Calculated properties

We ran ωB97X-D3(BJ) on the gas-phase protolysis NbH3Cp2 + CH3OH → NbH2(CH3O)Cp2 + H2 and found that its Nb-H distance (reacting bond in the first reactant) is 1.74 Å, its Nb-H Mayer bond order (reacting bond in the first reactant) is 0.85, its Hirshfeld charge on the Nb in the first reactant is 0.41 e, its H-O distance (reacting bond in the second reactant) is 0.96 Å and its H-O Mayer bond order (reacting bond in the second reactant) is 0.98.

When the ligand-exchange pathway from NbHCl₄ + SiH₄ to NbH₂Cl₃ + SiH₃Cl in the gas phase is calculated with ωB97X-D3(BJ), the Nb-H distance (new bond in the first product) is 1.72 Å, the Nb-H Mayer bond order (new bond in the first product) is 0.94, the Hirshfeld charge on the Nb in the first product is 0.67 e, the Si-Cl distance (new bond in the second product) is 2.05 Å, the Si-Cl Mayer bond order (new bond in the second product) is 1.13 and the Hirshfeld charge on the Si in the second product is 0.34 e.